SOGGA run on orthorhombic cobalt palladium zinc oxide CoPdZnO4 (space group Imma, orthorhombic), Cd_Zn, site fraction 1/4 finished: density of states within about 0.4 eV of the Fermi level = 0.383 states/eV per atom, spin polarisation near the Fermi level = 0.91 %, net spin moment of the cell = 1.964 μB, largest spin moment on one atom = 0.298 μB
PBEsol run on monoclinic hafnium titanium tantalum nitride Hf3Ti2TaN6 (010) surface (space group C2/m, monoclinic), 9.3 Å thick finished: work function = 3.26 eV